Simulation summary

At the DFT (r2SCAN) level, an Al₀.₆Si₀.₄O₁.₇/InGaP₂ stack (remark: a learned potential made the glass; this method failed its lab check) shows an insulator density of 2.423 g/cm³ and an insulator's optical permittivity of 2.313.
According to r²SCAN+rVV10 with HSE06 band edges, copper aluminum ditelluride (110) deposited on cadmium tin phosphide (110), fit 3 (remark: this method missed its lab check) has a valence offset (film less substrate) of 0.21 eV and a conduction offset (film less substrate) of 1.12 eV.
According to DFT (r2SCAN), interfacial selenium impurity on germanium lattice sites, NiGe(212) on Ge(001) (areal density 1.55 × 10¹⁴ cm⁻²) (remark: the contact is strongly strained; the reference site may not be converged; an idealized interface; this method failed its lab check) has a segregation energy (from the interior of Ge) of -1.69 eV, a segregation energy (from the interior of NiGe) of -0.65 eV and a partition energy (inside NiGe less inside Ge) of -1.05 eV.
According to DFT (r2SCAN), tantalum/c-BN(110) has an interface energy of 2.79 J/m².
According to r²SCAN+rVV10, the iron(100)/InGaSb₂(001) [zincblende (100)] interface has a shortest distance across of 2.48 Å and an interface dipole of -0.58 eV.
According to r²SCAN+rVV10 with HSE06 band edges, the zinc aluminate (001)/zinc(0001) interface has an electron barrier of 2.50 eV.
According to r²SCAN+rVV10, the iron platinum (001)/AlGaAs₂(112) [zincblende (110)] interface has a shortest distance across of 2.39 Å and an interface dipole of -0.05 eV.
At the r²SCAN with HSE06's opening level, amorphous SiO₂/largely crystalline HfO₂ with a mixed oxide layer of 50% Li and 50% P (remark: a learned potential made the glass) shows a calculated slab gap of 4.846 eV.